1. amorphous Ga-Zn-O with Ga:Zn = 1:2, O vacancy (charge +1; the missing O was bonded to 2 Ga and 1 Zn; nearest metals Zn at 1.4 Å, Ga at 2.1 Å, Ga at 2.5 Å, Ga at 2.7 Å and Ga at 3.3 Å): DFT-HSE06 (remark: not checked against measurements; a learned potential made the glass) energy relative to the mean of the two neighbouring charge states (positive if this form is never stable) 1.13 eV